Relaxed structures from a DFT study of interstitial O near the interface of amorphous HfO2 on monolayer MoS2

They can include metastable forms and reference structures, such as a clean host or a free molecule. Learned potentials proposed many of the starting structures, and made any amorphous part.

A periodic cell (H16Hf92Mo32O193S64, charge -1, net moment 1 μB), relaxed in HSE06+D3(BJ):
397
Lattice="12.6898 10.9897 0 -12.6898 10.9897 0 0 0 19.6023" pbc="T T T"
S 1.259 1.324 1.546
S -3.491 4.07 1.539
S -0.319 4.069 1.541
S -5.097 6.831 1.531
S -1.907 6.821 1.523
S 1.266 6.823 1.543
S 7.59 6.823 1.536
S -9.834 9.581 1.54
S -0.313 9.583 1.535
S -5.094 12.319 1.55
S 7.589 12.318 1.531
S -6.685 15.063 1.548
S 6.001 15.063 1.536
S -1.907 17.799 1.521
S 1.265 17.803 1.534
S -0.313 20.567 1.512
S 2.837 4.068 1.567
S 4.408 6.834 1.577
S -6.682 9.581 1.571
S -3.501 9.598 1.573
S 2.851 9.581 1.555
S 6 9.572 1.567
S 9.182 9.587 1.56
S -8.271 12.32 1.556
S -1.906 12.325 1.584
S 1.256 12.312 1.566
S 4.413 12.316 1.556
S 10.78 12.326 1.557
S -3.489 15.053 1.555
S -0.32 15.05 1.554
S 2.832 15.052 1.569
S 4.41 17.823 1.561
Mo -1.896 19.637 3.046
Mo -0.326 0.4 3.077
Mo -1.909 3.171 3.088
Mo 1.254 3.15 3.097
Mo -6.677 5.909 3.071
Mo -3.507 5.912 3.058
Mo -0.324 5.907 3.07
Mo 2.838 5.901 3.097
Mo 6.012 5.908 3.085
Mo 7.589 8.648 3.078
Mo -8.264 8.659 3.095
Mo -5.098 8.651 3.082
Mo -1.897 8.65 3.062
Mo 1.262 8.652 3.079
Mo 4.425 8.659 3.107
Mo -9.855 11.402 3.094
Mo -6.682 11.408 3.097
Mo -3.512 11.416 3.102
Mo -0.322 11.392 3.104
Mo 2.837 11.403 3.107
Mo 6.009 11.405 3.088
Mo 9.176 11.414 3.076
Mo -8.264 14.148 3.095
Mo 1.255 14.141 3.111
Mo 4.428 14.148 3.092
Mo -5.093 14.154 3.079
Mo -1.907 14.161 3.109
Mo 7.597 14.154 3.063
Mo -3.506 16.901 3.064
Mo -0.322 16.895 3.072
Mo 2.841 16.893 3.089
Mo 1.264 19.64 3.059
S 1.236 1.309 4.62
S -3.51 4.089 4.606
S -0.327 4.093 4.619
S 2.845 4.069 4.637
S -5.087 6.82 4.605
S -1.925 6.817 4.589
S 1.255 6.82 4.622
S 4.43 6.818 4.636
S 7.605 6.825 4.61
S -3.496 9.544 4.589
S -0.318 9.545 4.607
S 9.199 9.548 4.569
S -9.859 9.562 4.622
S -6.675 9.569 4.637
S 2.835 9.564 4.637
S 6.021 9.573 4.637
S -8.271 12.318 4.636
S -5.105 12.334 4.632
S -1.925 12.319 4.641
S 1.246 12.305 4.642
S 4.432 12.32 4.636
S 7.592 12.332 4.614
S 10.76 12.315 4.61
S -6.672 15.071 4.619
S -3.511 15.085 4.62
S -0.322 15.089 4.634
S 2.855 15.067 4.638
S 6.024 15.072 4.609
S -1.921 17.815 4.587
S 1.261 17.817 4.613
S 4.435 17.808 4.621
S -0.315 20.536 4.582
H -3.679 10.146 6.694
H 9.027 10.081 6.675
H -1.494 7.487 7.001
H -1.437 18.405 6.974
H -3.705 3.386 7.102
O -10.297 13 7.128
H -3.678 14.407 7.087
O -0.683 2.558 7.25
O 11.847 10.657 7.211
O 2.477 12.977 7.206
O -0.594 7.546 7.33
O -0.77 10.654 7.304
O 9.109 10.773 7.335
O -0.548 18.511 7.322
H 6.231 5.524 7.392
O -3.547 10.827 7.356
O -0.611 13.563 7.361
O -5.971 6.302 7.547
O 6.722 6.348 7.515
Hf 10.675 12.167 7.522
H 6.302 16.421 7.452
O 1.636 4.718 7.599
Hf -1.927 12.166 7.552
O 1.624 15.751 7.614
O 3.619 17.647 7.653
O 3.675 6.519 7.838
O 4.321 9.755 7.816
O -8.405 9.886 7.779
O -7.361 14.894 7.758
O 5.316 14.883 7.8
O -10.803 9.847 7.945
O 1.904 9.753 7.94
O 8.916 13.788 7.867
O -3.762 13.853 7.876
O -1.71 4.999 8.235
O 5.162 12.063 8.244
O -7.506 12.16 8.22
Hf 0.961 2.832 8.259
Hf 3.085 11.458 8.293
Hf -9.58 11.624 8.323
Hf 1.076 13.836 8.347
Hf 3.608 15.763 8.312
O -1.662 16.04 8.258
Hf 3.595 4.619 8.414
Hf -0.035 20.295 8.35
Hf 0.081 5.819 8.453
O -5.127 9.027 8.452
O 7.551 8.973 8.506
Hf -0.016 9.263 8.456
Hf 0.127 16.825 8.546
Hf -9.456 8.304 8.59
Hf -6.06 13.677 8.621
Hf 3.258 8.203 8.663
Hf 6.573 13.575 8.655
Hf 5.976 10.212 8.848
Hf -6.718 10.272 8.762
O 1.287 7.485 8.994
O 1.282 18.542 9.008
Hf -5.503 7.097 9.238
O -5.237 11.747 9.238
O 7.491 11.668 9.243
O 0.976 1.133 9.274
Hf 7.196 7.025 9.261
O 1.092 12.092 9.31
O -3.604 6.447 9.405
O -2.017 8.895 9.413
Hf -3.612 10.101 9.417
Hf 9.096 10.056 9.407
O -2.251 11.728 9.45
O 10.45 11.697 9.418
O -3.553 17.473 9.387
O -1.982 19.844 9.377
O 3.087 2.877 9.528
Hf -3.076 4.422 9.549
O -7.401 8.108 9.502
Hf -3.039 15.45 9.524
O 7.49 15.356 9.547
O -5.171 15.476 9.508
O 5.287 8.021 9.607
O 2.956 14.216 9.582
O 0.556 4.263 9.779
O 0.523 15.248 9.855
O 3.74 16.517 10.206
O -0.59 6.571 10.264
O 3.19 11.048 10.282
O -9.564 11.155 10.305
O 0.404 20.695 10.306
O 3.913 5.13 10.361
O 0.49 9.643 10.386
O -0.45 17.544 10.436
O -1.598 3.186 10.469
O 5.95 13.529 10.522
O -6.822 13.721 10.484
O -1.616 14.205 10.572
O 3.044 8.108 10.747
O -6.928 10.532 10.683
O 3.045 19.293 10.684
O -4.258 8.57 10.835
O 5.828 10.543 10.778
Hf -2.483 7.358 10.903
O 8.494 8.557 10.864
Hf -2.443 18.368 10.913
O -6.216 6.242 11.047
O 8.547 13.636 11.036
O -4.189 13.676 10.955
O 6.553 6.235 11.128
Hf -11.545 11.465 11.137
Hf 0.903 18.965 11.146
Hf -8.087 7.054 11.249
Hf 0.901 7.756 11.186
Hf 1.17 11.449 11.195
O -2.408 5.337 11.333
Hf 4.589 6.819 11.307
O -3.898 10.992 11.319
O 8.886 10.95 11.307
Hf -2.427 12.593 11.321
Hf 10.304 12.583 11.295
O -2.424 16.36 11.324
Hf -5.721 12.096 11.381
Hf 7.099 12.055 11.434
Hf -0.438 4.693 11.495
Hf -8.955 14.106 11.47
Hf 3.003 14.952 11.478
Hf 6.871 15.157 11.546
Hf -5.647 15.216 11.58
Hf -0.478 15.666 11.62
O 1.292 5.779 11.898
Hf 4.083 10.177 11.866
Hf -8.611 10.355 11.911
O 1.534 16.34 11.965
O 1.988 2.116 12.101
O -1.028 8.18 12.103
O 1.832 13.26 12.098
O -1.014 19.26 12.104
O -0.627 0.795 12.152
O -0.658 11.756 12.153
O -7.931 12.368 12.241
O 4.937 15.18 12.319
O -10.627 10.159 12.408
O 5.219 8.559 12.451
O -7.543 8.653 12.479
O 2.159 10.311 12.528
O -7.47 15.219 12.486
Hf -4.433 9.342 12.73
Hf 8.336 9.33 12.769
O -4.472 4.712 13.023
O -3.412 7.438 12.967
O 1.571 7.98 13.041
O 4.66 11.643 12.977
O 6.91 13.434 13.046
O -3.369 18.411 13.007
O 1.551 18.833 12.999
O -5.763 10.814 13.05
O -5.642 13.377 13.053
O -4.389 15.705 13.104
O 3.81 17.504 13.101
O -0.238 3.636 13.214
O 3.83 6.524 13.203
O 7.193 10.892 13.19
O -2.834 12.746 13.303
O 9.89 12.732 13.29
O -0.347 14.576 13.355
O 2.893 4.005 13.469
O -2.743 9.893 13.488
O 10.031 9.869 13.5
O -0.471 17.143 13.644
O 2.83 15.007 13.694
O -0.466 6.26 13.799
O -8.536 11.088 13.819
Hf 1.778 6.111 13.898
Hf 1.392 2.643 14.045
Hf -1.63 7.984 14.03
Hf 1.832 17.051 13.965
Hf -1.583 18.949 14.037
Hf -1.479 11.385 14.12
Hf 11.288 11.381 14.106
Hf 1.358 13.592 14.129
O -6.621 5.972 14.196
O 6.082 6.035 14.299
Hf -7.632 7.746 14.309
Hf 5.089 7.816 14.318
Hf -4.103 14.03 14.344
Hf 8.6 14.042 14.258
Hf 1.648 20.428 14.339
Hf -4.593 6.322 14.39
O -5.485 8.344 14.356
O 7.245 8.368 14.405
Hf 1.635 9.482 14.397
Hf -6.764 11.947 14.389
Hf 5.961 11.914 14.437
Hf 4.69 15.471 14.435
Hf -4.577 17.326 14.447
Hf 4.669 4.561 14.467
O -0.415 9.628 14.493
O -0.381 20.574 14.508
O -11.09 11.506 14.598
O 1.745 11.553 14.685
O 3.594 9.126 14.842
O -9.121 9.011 14.892
O -2.651 6.242 15.141
O 4.834 13.503 15.138
O -7.825 13.561 15.1
O 0.996 4.559 15.24
Hf -1.065 4.845 15.199
Hf -1.069 15.795 15.183
O -2.631 17.196 15.163
O -0.213 1.864 15.283
O -0.204 12.766 15.341
O 0.983 15.559 15.312
O 1.362 18.522 15.345
O -2.452 3.342 15.435
O 1.372 7.549 15.374
O -4.82 4.567 15.503
O 3.387 5.786 15.509
O 7.587 12.816 15.523
O -2.442 14.286 15.488
O 3.491 16.851 15.453
O 5.747 10.325 15.636
O -5.144 12.773 15.559
O -4.822 15.56 15.555
O -6.86 10.376 15.689
O -2.461 11.547 15.806
O 10.251 11.558 15.759
O 10.031 8.727 15.858
O -2.713 8.757 15.878
O 2.338 2.593 16.01
O 2.311 13.596 16.107
O -7.38 7.845 16.341
O 5.267 7.849 16.372
O -0.665 6.49 16.535
O -4.799 6.983 16.472
O 7.899 6.996 16.513
O -0.642 17.511 16.469
Hf 7.091 8.95 16.58
Hf -5.576 8.96 16.556
O -10.99 9.686 16.619
O 1.68 9.694 16.648
Hf -11.347 11.722 16.64
O -7.36 15.54 16.618
O 5.335 15.52 16.591
Hf 1.326 11.731 16.722
Hf -8.741 9.52 16.838
Hf 3.916 9.516 16.85
Hf -1.392 2.112 16.983
Hf -1.412 13.098 17.039
O -0.772 4.076 17.143
Hf -2.474 7.154 17.116
O 8.137 10.552 17.131
Hf 4.279 13.449 17.094
Hf -8.403 13.456 17.061
Hf -2.441 18.14 17.123
Hf 1.303 3.983 17.216
Hf 0.876 7.72 17.24
O -4.555 10.549 17.239
O -9.3 11.538 17.244
O -0.79 15.077 17.166
Hf 0.891 18.732 17.224
Hf -5.442 5.107 17.31
Hf -2.376 10.213 17.349
Hf 10.331 10.218 17.295
O 12.138 11.147 17.341
O 3.381 11.537 17.308
Hf 1.281 14.986 17.284
Hf 3.828 5.986 17.445
O -0.574 11.154 17.42
Hf -5.448 16.1 17.358
Hf 3.853 16.986 17.43
Hf -4.916 12.563 17.53
Hf 7.811 12.575 17.485
O 1.689 5.906 17.85
O 3.088 7.923 17.809
O 1.704 16.922 17.837
O 3.118 18.918 17.792
O 0.642 2.218 17.946
O -1.012 8.511 17.899
O -6.86 12.593 17.943
O 5.859 12.557 17.9
O -0.983 19.488 17.909
O 3.289 3.97 18.025
O 0.615 13.222 18.021
O 3.309 14.997 18.042
O -6.988 9.444 18.144
O 5.676 9.543 18.128
O 9.807 12.295 18.144
O 7.848 14.454 18.131
O -3.475 5.677 18.211
O -2.902 12.322 18.187
O -4.851 14.455 18.163
O -3.461 16.676 18.231
O -3.618 8.535 18.29
O 9.095 8.576 18.268
H 5.836 10.451 18.422
O -6.977 6.129 18.508
O 5.697 6.12 18.536
H -6.798 10.306 18.531
H -3.103 4.886 18.606
H -3.083 15.883 18.617
H -6.813 6.965 18.952
H 5.854 6.91 19.057
H -3.719 8.437 19.236
H 9.033 8.509 19.222

A periodic cell (H16Hf92Mo32O193S64, charge -2), relaxed in HSE06+D3(BJ):
397
Lattice="12.6898 10.9897 0 -12.6898 10.9897 0 0 0 19.6023" pbc="T T T"
S 1.229 1.325 1.532
S -3.517 4.069 1.545
S -0.345 4.07 1.539
S -5.119 6.823 1.529
S -1.929 6.82 1.523
S 1.241 6.826 1.538
S 7.571 6.83 1.533
S -9.86 9.576 1.521
S -6.702 9.571 1.547
S -0.331 9.584 1.534
S -8.293 12.317 1.53
S -5.108 12.319 1.528
S 7.567 12.319 1.546
S -6.704 15.066 1.53
S -3.505 15.057 1.547
S 5.978 15.06 1.545
S -1.93 17.801 1.521
S 1.242 17.798 1.532
S -0.344 20.566 1.508
S 2.812 4.07 1.552
S 4.388 6.838 1.565
S -3.516 9.594 1.564
S 2.83 9.585 1.558
S 5.981 9.579 1.576
S 9.155 9.596 1.569
S -1.92 12.326 1.579
S 1.239 12.313 1.571
S 4.393 12.318 1.568
S 10.75 12.329 1.563
S -0.338 15.051 1.556
S 2.811 15.05 1.577
S 4.386 17.814 1.559
Mo -1.921 19.638 3.049
Mo 1.24 19.64 3.049
Mo -0.35 0.401 3.071
Mo 1.232 3.149 3.086
Mo -1.931 3.173 3.091
Mo -6.701 5.91 3.075
Mo -3.528 5.913 3.06
Mo -0.345 5.907 3.069
Mo 2.818 5.902 3.085
Mo 5.99 5.907 3.071
Mo 7.567 8.649 3.084
Mo -8.285 8.659 3.08
Mo -5.121 8.651 3.067
Mo -1.918 8.65 3.059
Mo 1.24 8.652 3.079
Mo 4.403 8.658 3.106
Mo -9.878 11.401 3.07
Mo -6.701 11.402 3.069
Mo -3.531 11.416 3.087
Mo -0.343 11.391 3.104
Mo 2.815 11.403 3.115
Mo 5.987 11.407 3.102
Mo 9.155 11.418 3.091
Mo -8.284 14.146 3.073
Mo 1.233 14.141 3.117
Mo 4.405 14.149 3.103
Mo -5.114 14.153 3.062
Mo -1.928 14.161 3.105
Mo 7.574 14.156 3.074
Mo -3.529 16.9 3.061
Mo -0.345 16.896 3.073
Mo 2.817 16.894 3.093
S 1.216 1.305 4.602
S -3.53 4.094 4.612
S -0.342 4.091 4.619
S 2.831 4.066 4.618
S -5.111 6.828 4.604
S -1.945 6.82 4.589
S 1.238 6.817 4.618
S 4.411 6.81 4.624
S 7.578 6.817 4.609
S -3.523 9.547 4.577
S -0.341 9.544 4.608
S 9.178 9.546 4.579
S -9.878 9.565 4.6
S -6.695 9.572 4.617
S 2.812 9.559 4.641
S 5.996 9.568 4.644
S -8.285 12.311 4.606
S -5.13 12.329 4.611
S -1.95 12.317 4.634
S 1.222 12.304 4.648
S 4.407 12.321 4.647
S 7.57 12.335 4.629
S 10.749 12.322 4.62
S -6.696 15.065 4.602
S -3.538 15.08 4.614
S -0.348 15.09 4.637
S 2.829 15.071 4.646
S 6 15.078 4.618
S -1.946 17.813 4.587
S 1.237 17.823 4.613
S 4.411 17.819 4.622
S -0.334 20.537 4.579
H -3.743 10.145 6.689
H 9.061 10.119 6.675
H -1.52 7.486 7.023
O -10.205 12.95 6.977
H -1.536 18.404 7.037
H -3.665 3.406 7.115
H -3.661 14.391 7.14
O 11.867 10.705 7.191
O 2.447 13.01 7.207
O -0.609 7.545 7.322
O -0.774 10.646 7.304
O 9.142 10.799 7.348
O -0.624 18.524 7.309
O -0.576 2.535 7.354
O -3.546 10.806 7.354
O -0.638 13.562 7.35
O 1.671 4.75 7.505
O -8.275 9.727 7.455
H -6.347 16.41 7.509
H 6.313 16.439 7.502
O -5.948 6.313 7.592
O 6.72 6.31 7.607
Hf -1.946 12.154 7.565
Hf 10.708 12.221 7.553
O 1.605 15.773 7.628
O 3.654 6.685 7.663
O -10.801 9.78 7.713
O 4.294 9.816 7.817
O -7.315 14.9 7.793
O 5.318 14.88 7.81
O 3.624 17.626 7.75
O -3.718 13.827 7.923
O 8.964 13.787 7.864
O 1.878 9.791 7.971
Hf -9.534 11.417 8.004
Hf 1.176 2.831 8.214
O -1.735 5.002 8.207
O -7.52 12.115 8.163
Hf 3.664 4.796 8.282
Hf 3.062 11.51 8.317
O 5.144 12.093 8.281
Hf 3.603 15.735 8.345
O -1.678 16.07 8.305
Hf -0.036 20.319 8.312
Hf 0.077 5.788 8.425
Hf 1.033 13.862 8.353
O -5.202 9.045 8.493
O 7.538 9.005 8.492
Hf -0.056 9.252 8.472
Hf -9.433 8.356 8.575
Hf 0.117 16.871 8.554
Hf 3.219 8.269 8.654
Hf -6.088 13.577 8.709
Hf 6.572 13.586 8.682
Hf 5.954 10.236 8.861
Hf -6.851 10.258 8.865
O 1.221 18.636 8.949
O 1.276 7.482 8.988
Hf -5.499 7.134 9.282
Hf 7.191 7.087 9.308
O -5.247 11.701 9.252
O 7.488 11.682 9.252
O -11.268 12.075 9.252
O 1.061 12.111 9.322
O 2.995 3.186 9.387
O -3.61 6.414 9.439
O -2.023 8.872 9.411
Hf -3.662 10.09 9.417
Hf 9.097 10.065 9.396
O 10.474 11.681 9.434
O -3.595 17.445 9.434
O -1.983 19.84 9.368
O -2.248 11.709 9.454
Hf -3.054 4.41 9.556
O -7.418 8.104 9.556
O 5.275 8.095 9.607
O 2.92 14.172 9.594
O 7.512 15.315 9.562
O -5.179 15.364 9.591
Hf -3.046 15.432 9.569
O 0.546 4.245 9.686
O -8.942 10.402 9.735
O 0.501 15.278 9.84
O 3.828 5.358 10.227
O 3.836 16.399 10.249
O 0.44 20.871 10.235
O -0.558 6.508 10.267
O 3.18 11.076 10.305
O 0.486 9.622 10.409
O -1.578 3.119 10.455
O -0.406 17.591 10.468
O -6.796 13.55 10.573
O 5.944 13.537 10.555
O -1.607 14.202 10.587
O 2.951 19.055 10.654
O 3.021 8.176 10.755
O -4.233 8.531 10.835
O 8.471 8.548 10.846
O 5.825 10.558 10.798
Hf -2.456 7.313 10.908
O -6.661 10.452 10.875
Hf -2.432 18.366 10.914
O -6.206 6.234 11.072
O 6.501 6.224 11.119
O -4.171 13.625 11.068
O 8.555 13.618 11.068
Hf 0.887 19.118 11.096
Hf 0.894 7.729 11.185
Hf 1.168 11.436 11.195
Hf -11.483 11.679 11.197
O -2.349 5.279 11.332
Hf 4.569 6.891 11.292
Hf -8.117 7.033 11.25
O 8.879 10.933 11.31
O -3.837 10.951 11.318
Hf -2.402 12.575 11.325
Hf 10.296 12.555 11.315
O -2.381 16.373 11.335
Hf 3.262 3.373 11.369
O -9.508 12.362 11.426
Hf -0.367 4.547 11.485
Hf 7.098 12.063 11.458
Hf 3.059 14.885 11.508
Hf -5.629 12.064 11.559
Hf -5.759 15.162 11.597
Hf 6.886 15.171 11.563
Hf -0.443 15.683 11.624
Hf -8.561 10.449 11.73
O 1.234 2.762 11.891
O 1.297 5.711 11.941
Hf 4.075 10.202 11.886
O 1.584 16.239 11.986
O -1.002 8.133 12.107
O 1.848 13.225 12.123
O -1.047 19.336 12.097
O -0.624 0.804 12.197
O -0.635 11.755 12.175
O -10.598 10.159 12.26
O -7.687 15.153 12.369
O 4.98 15.173 12.38
O 5.196 8.579 12.487
O -7.629 8.69 12.465
O 2.16 10.321 12.554
Hf -4.369 9.337 12.741
Hf 8.31 9.316 12.757
O -7.6 11.721 12.871
O 1.517 18.844 12.949
O -4.462 4.716 13.047
O -3.39 7.42 12.989
O 4.659 11.673 12.991
O -3.369 18.418 12.992
O 1.564 7.979 13.052
O 6.926 13.426 13.079
O -5.705 13.509 13.13
O -4.404 15.739 13.059
O 3.808 17.514 13.137
O 3.792 6.509 13.168
O 7.186 10.882 13.206
O -2.808 12.749 13.317
O 9.866 12.716 13.314
O -0.519 3.775 13.432
O -5.264 10.972 13.376
O -0.341 14.573 13.359
O 2.784 3.982 13.522
O -2.643 9.861 13.452
O 9.992 9.858 13.53
O -0.468 17.147 13.579
O 2.873 14.971 13.72
Hf 1.754 6.141 13.95
O -0.414 6.351 13.938
Hf 1.857 17.057 13.931
Hf -1.616 8.001 14.049
Hf -1.572 18.952 14.03
Hf 1.204 2.755 14.06
Hf -1.461 11.386 14.124
Hf 11.23 11.355 14.121
Hf 1.377 13.594 14.133
O -6.629 6.013 14.214
O 6.058 5.965 14.232
Hf 1.665 20.456 14.243
Hf 5.044 7.748 14.319
Hf -7.636 7.805 14.277
O -5.495 8.357 14.347
Hf 8.604 14.044 14.288
Hf -4.061 14.087 14.304
Hf 4.629 4.491 14.401
Hf -4.606 6.335 14.4
O 7.207 8.343 14.381
Hf 1.644 9.492 14.411
Hf -4.591 17.325 14.414
O -0.39 9.633 14.541
O -11.01 11.595 14.455
Hf 5.962 11.928 14.452
Hf -6.603 11.954 14.537
Hf 4.711 15.484 14.469
O -0.365 20.591 14.5
O 1.763 11.558 14.714
O -9.086 9.199 14.779
O 3.602 9.126 14.855
O -7.853 13.513 15.108
Hf -1.047 15.811 15.131
O -2.64 17.197 15.127
Hf -1.111 4.869 15.244
O -2.664 6.267 15.187
O 4.854 13.511 15.18
O -0.23 1.803 15.31
O 0.962 4.572 15.293
O 0.999 15.578 15.289
O 1.46 18.562 15.287
O 1.41 7.572 15.428
O -0.184 12.781 15.356
O -2.484 3.316 15.52
O -4.835 4.581 15.515
O 3.411 5.791 15.471
O 7.59 12.81 15.55
O -2.413 14.314 15.478
O -4.792 15.589 15.548
O 3.47 16.817 15.477
O -5.056 12.888 15.619
O 5.742 10.349 15.67
O -6.941 10.352 15.675
O 10.227 11.548 15.795
O -2.441 11.571 15.807
O 10.03 8.735 15.865
O -2.717 8.781 15.885
O 2.297 2.626 16.019
O 2.322 13.61 16.126
O -7.436 7.869 16.317
O -0.619 17.602 16.314
O 5.259 7.831 16.358
O -4.831 7.001 16.485
O 7.891 7.016 16.502
O -10.988 9.727 16.521
O -0.669 6.505 16.632
Hf -5.593 8.963 16.572
Hf 7.074 8.955 16.552
Hf -11.364 11.75 16.575
O -7.362 15.527 16.598
O 5.343 15.536 16.623
O 1.69 9.716 16.682
Hf 1.33 11.752 16.741
Hf -8.768 9.558 16.787
Hf 3.914 9.529 16.858
Hf -1.414 2.101 17.02
Hf -1.398 13.143 17.029
Hf -2.48 7.197 17.146
Hf -8.422 13.47 17.057
Hf 4.282 13.47 17.124
O -0.781 15.146 17.144
Hf -2.419 18.133 17.09
O -0.785 4.063 17.18
O 8.129 10.524 17.181
O -4.585 10.591 17.18
O -9.322 11.56 17.216
Hf 0.91 18.77 17.157
Hf 1.286 3.983 17.258
Hf -5.44 5.113 17.328
Hf 0.875 7.74 17.277
Hf 10.338 10.203 17.325
Hf -2.378 10.252 17.343
O 12.142 11.132 17.344
O 3.388 11.552 17.336
Hf 1.29 15.022 17.267
Hf -5.462 16.122 17.335
Hf 3.829 5.994 17.423
O -0.572 11.19 17.437
Hf 3.849 17.024 17.427
Hf 7.809 12.565 17.509
Hf -4.895 12.612 17.576
O 3.1 7.931 17.821
O 1.687 16.964 17.809
O 3.09 18.963 17.764
O 1.702 5.92 17.853
O -1.042 8.567 17.926
O -6.865 12.583 17.901
O 5.864 12.583 17.936
O -0.946 19.464 17.896
O 0.641 2.193 17.95
O 3.289 3.989 18.031
O 0.599 13.271 18.018
O -7.014 9.482 18.124
O 5.681 9.481 18.14
O 7.873 14.455 18.131
O 3.302 15.035 18.055
O -3.483 5.709 18.232
O 9.807 12.27 18.187
O -2.894 12.354 18.19
O -4.885 14.499 18.208
O -3.453 16.681 18.198
O -3.682 8.583 18.273
O 9.172 8.55 18.3
O 5.687 6.143 18.521
O -6.975 6.163 18.507
H -6.828 10.361 18.477
H 5.866 10.363 18.488
H -3.095 4.915 18.605
H -3.09 15.886 18.59
H -6.805 6.98 18.981
H 5.835 6.979 18.97
H 9.155 8.412 19.247
H -3.794 8.516 19.222
